DFT results

We ran r2SCAN+U on InTiMoO₆ (P4₂nm, tetragonal) and found that its ratio of bulk modulus to shear modulus is 2.33, its longitudinal sound velocity is 7.77 km s⁻¹, its transverse wave speed cT is 4.06 km s⁻¹, its average sound velocity is 4.54 km s⁻¹, its θ_Debye is 600 K and its κph,min is 1.7 W/(m K).
When wurtzite HgS is calculated with r2SCAN+rVV10, the ratio of bulk modulus to shear modulus is 4.65, the longitudinal sound velocity is 3.24 km s⁻¹, the transverse wave speed cT is 1.32 km s⁻¹, the average sound velocity is 1.50 km s⁻¹, the θ_Debye is 151 K and the κph,min is 0.38 W/(m K). In experiments on HgS (cinnabar, P3121), the longitudinal speed of sound is 2.4 km/s and the transverse speed of sound is 1.27 km/s. In experiments on HgS (phase not stated), the Debye temperature is 152 K (calorimetric, extrapolated to 0 K).